Calculated properties

| compound | case | functional | remark | triplet-to-singlet electronic energy change [eV] |
|---|---|---|---|---|
| gaseous Cu(OH)(iPr-amd)⁺ | triplet, cation of: (N,N'-diisopropylacetamidinato)(hydroxo)copper | ωB97M-V//ωB97X-D3(BJ) | the singlet is spin-contaminated, so the true gap is probably about twice this | 0.08 |